{"compound": "MgZnO2", "space_group": "P4/mmm", "system": "+4.5% shear, axes [001] and [100]", "method": "rigid-ion Morse (force field)", "energy relative to the unstrained cell [meV/atom]": 6.690, "shear stress [GPa]": 5.131}
{"compound": "zinc-blende ZnSe", "space_group": "F-43m", "system": "-0.8% uniaxial strain along [001]", "method": "GGA-PBE", "energy relative to the unstrained cell [meV/atom]": 0.203, "uniaxial stress, positive in tension [GPa]": -0.331}
{"compound": "ZnO", "space_group": "F-43m", "system": "(111)-plane biaxial strain: +3%", "method": "Tersoff (force field)", "energy relative to the unstrained cell [meV/atom]": 14.58, "mean in-plane stress, positive in tension [GPa]": 6.507}
{"compound": "BN", "space_group": "Fmm2", "system": "(010)-plane biaxial strain: -3%", "method": "DFT-LDA", "energy relative to the unstrained cell [meV/atom]": 61.22, "mean in-plane stress, positive in tension [GPa]": -39.43}
{"compound": "LaAuGe", "space_group": "P63mc", "system": "(0001)-plane biaxial strain: +0.75%", "method": "DFT-LDA", "energy relative to the unstrained cell [meV/atom]": 1.046, "mean in-plane stress, positive in tension [GPa]": 1.038}
{"compound": "antifluorite Mg2Si", "system": "+3% strain along [001], no Poisson relaxation", "method": "GGA-PBEsol", "energy relative to the unstrained cell [meV/atom]": 6.214, "uniaxial stress, positive in tension [GPa]": 3.364}
{"compound": "InGaN2", "space_group": "P-4m2", "system": "(110)-plane biaxial strain: +2%", "method": "GGA-PBE", "energy relative to the unstrained cell [meV/atom]": 5.703, "mean in-plane stress, positive in tension [GPa]": 3.370}
{"compound": "Si2GeSn", "space_group": "P-4m2", "system": "(001)-plane biaxial strain: -1%", "method": "GGA-PBE", "energy relative to the unstrained cell [meV/atom]": 1.918, "mean in-plane stress, positive in tension [GPa]": -1.197}
{"compound": "GaAlN2", "space_group": "R-3m", "system": "+2% biaxial strain in the (11-20) plane", "method": "PET-OMat-S (machine-learned potential)", "energy relative to the unstrained cell [meV/atom]": 11.80, "mean in-plane stress, positive in tension [GPa]": 10.23}
{"compound": "B11 ZrAg", "space_group": "P4/nmm", "system": "+3.6% strain along [110], no Poisson relaxation", "method": "PET-MAD-S 1.6 (machine-learned potential)", "energy relative to the unstrained cell [meV/atom]": 13.59, "uniaxial stress, positive in tension [GPa]": 5.805}
{"compound": "TiSi2C3", "space_group": "P3m1", "system": "+1.5% biaxial strain in (0001), no Poisson relaxation", "method": "GGA-PBEsol", "energy relative to the unstrained cell [meV/atom]": 7.103, "mean in-plane stress, positive in tension [GPa]": 7.065}
{"compound": "rock-salt CaTe", "system": "(001)-plane biaxial strain: +1%", "method": "PBE+D3(BJ)", "energy relative to the unstrained cell [meV/atom]": 1.971, "mean in-plane stress, positive in tension [GPa]": 1.023}
{"compound": "rhombohedral GeTe", "system": "(0001)-plane biaxial strain: -2%", "method": "PET-OMAD-S (machine-learned potential)", "energy relative to the unstrained cell [meV/atom]": 4.809, "mean in-plane stress, positive in tension [GPa]": -1.507}
{"compound": "delafossite CuGaO2", "system": "uniaxially strained by +3.6% along [0001]", "method": "GGA-PBEsol", "energy relative to the unstrained cell [meV/atom]": 17.82, "uniaxial stress, positive in tension [GPa]": 14.69}
{"compound": "c-BP", "system": "-3% strain along [111], no Poisson relaxation", "method": "GFN1-xTB (tight binding)", "energy relative to the unstrained cell [meV/atom]": 13.23, "uniaxial stress, positive in tension [GPa]": -12.11}
{"compound": "hcp Li", "system": "+3% strain along [0001], no Poisson relaxation", "method": "revPBE+D3(BJ)", "remark": "doubtful: the k-mesh, or the interpolation on it, may be too coarse", "energy relative to the unstrained cell [meV/atom]": 1.498, "uniaxial stress, positive in tension [GPa]": 1.251}
{"compound": "antifluorite Rb2S", "system": "(001)-plane biaxial strain: -0.8%", "method": "MS2", "energy relative to the unstrained cell [meV/atom]": 0.879, "mean in-plane stress, positive in tension [GPa]": -0.278}
{"compound": "zinc-blende CdTe", "space_group": "F-43m", "system": "(001)-plane biaxial strain: +0.5%", "method": "Stillinger-Weber (force field)", "energy relative to the unstrained cell [meV/atom]": 0.248, "mean in-plane stress, positive in tension [GPa]": 0.230}